DFT results

crystal, case, theory, remark, "log10 of the net rate per site in s⁻¹, ignoring competing reactions (150 °C)", "log10 of the net rate per site in s⁻¹, ignoring competing reactions (250 °C)", "log10 of the net rate per site in s⁻¹, ignoring competing reactions (350 °C)", "log10 of the net rate per site in s⁻¹, ignoring competing reactions (450 °C)"
a-SiO2 with a surface OH coverage of 4.1 per nm², "reaction O-H* + SiH4 → O-SiH3* + H2, supercell area 1.45 nm², p_gas = 10 Pa", transition-state theory on HSE06-D3(BJ)//r2SCAN+rVV10, r2SCAN+rVV10 missed its lab check on sticking probabilities; one patch of a glass that a learned potential made; the slab has a lower form, -12.7, -10.1, -8.3, -7.0